Computed values

scalar-relativistic r²SCAN gives an isolated pair of neutral Mg and I atoms (lowest electronic state found) an E_HOMO at R = 1.8 Å of -4.08 eV, an E_HOMO at R = 2 Å of -4.32 eV, an E_HOMO at R = 2.2 Å of -4.57 eV and an E_HOMO at R = 2.4 Å of -4.83 eV.
rev-vdW-DF2//r²SCAN+rVV10 predicts that the etch step (*Si)2(*SiH)Si(OH) + HF(g) + H2O(g) → (*Si)2(*SiH)SiF + H2O(g) + H2O(g) (HF replacing OH, with H2O as the proton's relay) on Si(100)-(2×1) with one OH and one H on each dimer, all OH on the same side of the dimer row (1.18 nm² surface cell) (remark: r2SCAN+rVV10 missed its lab check on barriers; a higher saddle may lie on the way) has a forward activation barrier starting from the adsorbed reactant of 0.73 eV, an ETS relative to the separated reactants of -0.68 eV, an ETS − E_products(ads) of 0.37 eV and an overall energy barrier, desorption included (largest energy rise from any state to any later state) of 1.09 eV.
DFT-r2SCAN gives the (-111) facet of hafnium dioxide (HfO2) (space group P2_1/c) (baddeleyite structure, axes a < b < c, β = 100°, 15.7 Å slab, relaxed in the 1×1 cell, cut between atomic planes 0.67 Å apart, with O outermost on both sides) (remark: may be a surface state) an energy to raise an electron from the highest filled state to the vacuum level of 6.82 eV.
harmonic transition-state theory on rev-vdW-DF2 predicts that the reaction Ta(CH3O)(NH)* + H* → Ta(NH)* + CH3OH* on N-terminated ε-TaN(10-11) (remark: this method missed its lab check on barriers; only an estimate, as no saddle converged) has a log10 of the forward rate constant in s⁻¹ at 200 °C, per site at unit coverages of -13.5, a log10 of the forward rate constant in s⁻¹ at 300 °C, per site at unit coverages of -8.7, a log10 of the forward rate constant in s⁻¹ at 400 °C, per site at unit coverages of -5.4 and a log10 of the reverse rate constant in s⁻¹ at 300 °C, per site at unit coverages of 10.1.
DFT-r2SCAN gives the 24 Zn atoms in amorphous InGaZnO4 cooled from the melt at 3 K/ps (defect-free, melt-quenched sample 7) (remark: such values missed their lab check; a learned potential made the glass) a mean abs(C_Q) of Zn-67 over all sites of 21.1 MHz, a mean zinc-67 quadrupolar coupling magnitude C_Q for the 21 atoms with 4 oxygen nearest neighbours of 21.9 MHz and a mean zinc-67 quadrupolar coupling magnitude C_Q for the 3 atoms with 5 oxygen nearest neighbours of 15.4 MHz.
rev-vdW-DF2 gives the SiHN(CH3)2 adsorbate on Mo(321) (remark: this method missed its lab check) an E_f (vs. CH4(g), NH3(g), SiH4(g), H2(g)) of -1.12 eV.
RPBE//rev-vdW-DF2 predicts that SiH2OC(CF3)(CHC(CF3)(O))/Ir(111) (remark: the same calculation in rev-vdW-DF2 missed its lab check; a pose with a barely broken bond is lower; some starts fell apart, so it may be short-lived) has a formation energy w.r.t. H2O(g), CH4(g), SiH4(g), HF(g) and H2(g) of 10.76 eV.
optB88-vdW//r²SCAN+rVV10 gives the reaction SiH3(nBu) → SiH2(nBu)* + H* (SiH3(nBu) = butylsilane) on Ru(0001) (clean surface) (1.01 nm² supercell) (remark: not checked against measurements; other bonds change too) a reaction energy with the products still adsorbed, referenced to the separated reactants of -3.30 eV.
PBEsol ΔSCF on r²SCAN geometries gives a vacancy of Ti in rutile TiO2 (space group P42/mnm) (charge -4, atom: Ti with 6 O at 1.81 to 2.10 Å, 2.8 Å from the defect) (remark: such values missed their lab check, which had only other elements) a Ti 2p core-level shift relative to the perfect crystal of -0.42 eV.
r²SCAN+rVV10//PBE0-D3(BJ) gives the gas-phase reaction PF3 → PF2 + F a reaction enthalpy at 298 K of 543.6 kJ mol⁻¹.
rev-vdW-DF2//r²SCAN+rVV10 gives the reaction [C2H5O]* + MoO2Cl2 → Cl* + [C2H5O]MoO2Cl at a full inhibitor layer of ethanol (bound by EtOH + OH* → C2H5O* + H2O; 3.4 per nm²) on a-SiO2 with a surface OH coverage of 4.1 per nm² (1.45 nm² supercell) (remark: not checked against measurements; one patch of a glass that a learned potential made; the slab has a lower form) a reaction energy with the products still adsorbed, referenced to the separated reactants of 0.21 eV and a ΔEr for non-interacting reactants going to non-interacting products of 0.42 eV.
DFT-r2SCAN predicts that the Σ9 (110) twist grain boundary in bcc Ta (remark: not checked against measurements; the cut leaves faces that lie above the crystal's plain ones) has a work of separation of 4.86 J m⁻².